{"formula": "β-O", "sg": "R-3m", "case": "-1% biaxial strain parallel to (0001)", "xc": "HSEsol", "remark": "doubtful", "hole mass (harmonic mean over directions) [m_e]": 4.776}
{"formula": "NaRuFeP2", "sg": "I-4m2", "xc": "r2SCAN meta-GGA", "density of states within about 0.2 eV of the Fermi level [states/eV per atom]": 0.583}
{"formula": "BiZnSrF", "sg": "P4/nmm", "case": "+1.5% biaxial strain parallel to (001)", "xc": "r2SCAN meta-GGA", "strain normal to the (001) plane [%]": -1.758}
{"formula": "Co3Mn2Si", "sg": "Cmmm", "case": "+3% biaxial strain parallel to (001), zero out-of-plane strain", "xc": "DFT (PBEsol)", "calculated band gap [eV]": 0.00}
{"formula": "Ag3TeSe3Br", "sg": "R3m", "xc": "WC", "calculated band gap [eV]": 0.55}
{"formula": "Pt3Cu3Ga2", "sg": "Pmmm", "xc": "DFT (PBEsol)", "formation energy [eV/atom]": -0.41}
{"formula": "AlYMg2", "sg": "Fm-3m", "xc": "WC", "volume [Å³/atom]": 21.6}
{"formula": "corundum-type Ta2Mg4O9", "sg": "P-3c1", "xc": "MS1", "calculated smallest direct gap [eV]": 4.718}
{"formula": "Bi2ZnTe", "sg": "R3m", "xc": "rev-vdW-DF2", "bulk modulus [GPa]": 30}
{"formula": "YFeO3", "sg": "R-3c", "xc": "PET-OMat-S (machine-learned potential)", "lowest optical phonon at the zone centre (negative if imaginary) [cm⁻¹]": -136.7}
{"formula": "V2MoAl", "sg": "P42/mmc", "case": "-0.5% uniaxial strain along [110]", "xc": "r2SCAN meta-GGA", "volume [Å³/atom]": 14.2}
{"formula": "Cr3WP6Sb2", "sg": "Cm", "xc": "HSE06 hybrid DFT", "remark": "doubtful", "calculated smallest direct gap [eV]": 0.423}